First-principles data

Cs2LiAsBr6 (P4/mmm) / SevenNet-0 (machine-learned potential) / E_form -1.33 eV atom⁻¹
Hg4TeSe3 (P-43m) / PBEsol+D3(BJ) / E_form -0.13 eV atom⁻¹
GeSi2N4 (Pm) / GGA-PBEsol (remark: doubtful: it includes the strain energy of another functional's geometry) / E_form -0.88 eV atom⁻¹
Ge4SnC3 (P3m1) / GGA-PBE / E_form 0.68 eV atom⁻¹
perovskite-type NbRbO3 (Amm2) / GGA-PBE / E_form -2.47 eV atom⁻¹
Eu4Dy6Si17 (Imm2) / PBE+U / E_form -0.55 eV atom⁻¹
NbErC2 (R-3m) / PET-OMat-S (machine-learned potential) / E_form -0.50 eV atom⁻¹
ReMo2HfS8 (P3m1) / DFT-LDA (remark: doubtful: it includes the strain energy of another functional's geometry) / E_form -0.99 eV atom⁻¹